Compound, Space group, Case, Theory, Remark, Result
monoclinic GaAl6, C2/m, "neutral Ga-on-Al antisite defect (Ga_Al) (next to 10 Al and 2 Ga), 35 atoms per supercell", PBE, -, density of states within about 0.4 eV of the Fermi energy 0.388 states/eV per atom
monoclinic SiGeP2Br2, C2, -, PBE, doubtful: it includes the strain energy of another functional's geometry, SiPBr–GePBr mixing energy (Ima2 endmembers as reference) -29.33 meV/atom
TiSiC2, R3m, "Sb substituting for Si, 1 in 7", PBEsol, "doubtful: the moment doesn't fit the electron count, so bands are partly filled on this k-mesh", theoretical widest DOS gap near the Fermi level E_F 1.165 eV; theoretical E_LUMO − E_HOMO 0.000 eV
LiAgO, P-42m, "neutral Li vacancy, 24-atom cell", r2SCAN, "doubtful: the moment doesn't fit the electron count, so bands are partly filled on this k-mesh", total spin moment m_s of the cell 0.544 μ_B; largest on-site spin moment 0.092 μ_B
rhombohedral ZnSiN2 (11-20), R3m, 7.7 Å thick film, PBE, -, surface energy σ 1.0 J m⁻²
HfTiO4, P-421m, "(100) surface, 9.5 Å film", PBEsol, -, conduction band minimum below the vacuum level 4.8 eV
cubic ordered Ge0.5Sn2.5N4, F-43m, "Sb substituting for Sn (Sb_Sn) (4-fold site), 20% Sb doping", r2SCAN+D3(BJ), -, theoretical E_LUMO − E_HOMO 0.000 eV
rhombohedral PbSnSSe, R3m, -, WC, -, VRH shear modulus G 32.66 GPa; Young's modulus E in the Hill approximation 82.56 GPa; c11 99.78 GPa; c12 29.28 GPa; c13 45.71 GPa; c33 84.02 GPa
GeSe, -, "Cl substituting for Se in a sheet, under -1% of biaxial strain in its plane, 1 in 16", PBE, doubtful, work function φ 4.0 eV
monoclinic HfZr3S2Se6, Pm, "neutral Se vacancy (V_Se) (site 1 of 6), relative to the pure elements, supercell of 24 atoms", SevenNet-0+D3(BJ) (machine-learned potential), -, E_form 2.9 eV
GaAlO3, Cm, "neutral O vacancy (next to 1 Al and 3 Ga), 30-atom cell, from the pure elements", PBEsol, -, E_form 5.0 eV
orthorhombic Hf2TiSiO8, Cmm2, "neutral O vacancy (V_O) (site 3 of 4), relative to the pure elements, supercell of 24 atoms", PBE, -, E_form 5.8 eV
monoclinic InScAl2O6 (001), P2_1/c, 7.7 Å thick film, PBEsol0, -, conduction band minimum below the vacuum level 3.9 eV
monoclinic Ir3SnO8, P2/m, "neutral N interstitial (N_i), 24 atoms per supercell", r2SCAN, -, density of states within about 0.4 eV of the Fermi energy 0.346 states/eV per atom
tetragonal Nb2VCN2, I4/mmm, -, PET-OMat-S (machine-learned potential), -, V/N 11 A^3/atom
monoclinic Mg5Al3, C2, -, PET-MAD-S 1.6 (machine-learned potential), -, VRH shear modulus G 19.25 GPa; Young's modulus E in the Hill approximation 51.25 GPa; polycrystalline Poisson's ratio ν (Hill average) 0.331
trigonal B3As2Sb, P3m1, -, r2SCAN, -, lattice parameter a 3.502 Å; unit-cell parameter c 8.586 Å
tetragonal HfZrSi2O8, I-4m2, -, SevenNet-0 (machine-learned potential), -, V/N 11 A^3/atom
tetragonal Ta3TiC4, P4/mmm, "Zr substituting for Ti (Zr_Ti), substitution level 1/4", PBEsol, -, lattice parameter a 3.135 Å; unit-cell parameter c 8.862 Å; average distance from the dopant site to its 6 nearest neighbors 2.263 Å; per-atom volume change ΔV/V_0 1.366 %
orthorhombic YCrO3 (100), Pnma, 11.1 Å thick film, PBEsol, not the ground state, conduction band minimum below the vacuum level 3.5 eV
hexagonal NbS2, P6_3/mmc, "ultrathin sheet, 5-layer-thick film", LDA, -, work function φ 6.4 eV
MoW2O9, Cmmm, -, PBEsol+U, doubtful, m_e* 0.25 m0
orthorhombic MoFe2B4 (001), Immm, 12.5 Å thick film, r2SCAN, doubtful, work function φ 4.4 eV
GeSi2N4, R3m, -, PBEsol, -, theoretical widest DOS gap near the Fermi level E_F 2.518 eV; theoretical E_LUMO − E_HOMO 2.518 eV